* the reaction Al(C2H5)* → Al* + C2H5* on Al/Ru-terminated RuAl(110): RPBE//rev-vdW-DF2 intrinsic activation energy of the surface step, from the adsorbed reactant 1.23 eV
* monoclinic gallium oxide, complex formed by a S-on-O substitution and a missing Ga atom, on the Ga site with 4 O neighbours at a mean 1.84 Å and the O site with 3 Ga neighbours at a mean 1.87 Å, net spin 0 μB at charge +1 and 1 μB at charge 0: DD-r2SCAN (remark: one charge is never the lowest (negative U); the same atoms are lower as another defect; a lower electronic state was found; it has rearranged away from the named sites; the host also self-traps holes; such values missed their lab check) emission FWHM at 0 K for hole capture in charge state 0 0.56 eV
* adsorbed ClF3 on clean GaAs(110), coverage 0.74 per nm², reacted: split into Cl (on As), F (on As) and 2 × F (on Ga), 3 Cl-F bonds opened: r2SCAN+rVV10 non-local van der Waals contribution to the adsorption energy -0.12 eV
* amorphous mixed oxide of indium, gallium and zinc in the atomic proportions 3:1:1, O atom (bonded to 2 In and 1 Zn; 2.82 Å from the defect) at an O vacancy (charge +2; the missing O was bonded to 3 In; nearest metals In at 2.2 Å, In at 2.5 Å, In at 3.1 Å, Ga at 3.5 Å and In at 3.5 Å): DFT-r2SCAN (remark: not checked against measurements; a learned potential made the glass; without the cell's charged background, about 0.2 eV higher per unit of positive charge; with the core hole its sign may differ) initial-state chemical shift of the O 1s binding energy from its mean in the defect-free film -0.07 eV, initial-state chemical shift of the O 1s XPS binding energy from the same atom's defect-free value 0.63 eV